Within spin-polarized r2SCAN+rVV10 on geometries relaxed without spin, a shorted metal-ferroelectric-metal structure of Pca2_1 Hf0.5Zr0.5O2(001) with Ti-terminated TiN(111) as top and bottom electrodes (8 cation planes thick, ordered alloy, rock-salt TiN strained to fit the film, abrupt single-domain model, polarization counted from cubic fluorite, with 1/2 O removed for each outermost cation at its top interface, at the top electrode) (remark: the same calculation in r2SCAN+rVV10 missed its lab check; includes any change in the interface's bonding) is found to have an n-type SBH difference between polarization states (away from minus toward the electrode) of 0.64 eV.